Computed values

Task: estimate the DD-PBE0 on HSE06 geometries result for S substituting for O complexed with Na substituting for Zn in B4 ZnO (charge 0, spin 1/2, about C3v symmetry, nucleus: Zn with 4 O at 1.96 to 1.98 Å, 4.58 Å from the atom with the most spin, mean of 6 alike) (remark: this charge is never the stable one; the isotropic part lacks core polarization).
Answer: isotropic hyperfine coupling constant of ⁶⁷Zn -2.28 MHz and ⁶⁷Zn anisotropic hyperfine constant b (A∥ = a + 2b) 0.28 MHz